Calculated properties

PBEsol run on monoclinic Cu2HgSiS3Se [No. 8] finished: mean atomic volume = 19.6 Å3/atom
HISS run on monoclinic PdNiGe2 [No. 11], -3.6% [001] uniaxial strain finished: D(E) averaged from about 0.2 eV below to about 0.2 eV above E_F = 0.213 states/eV per atom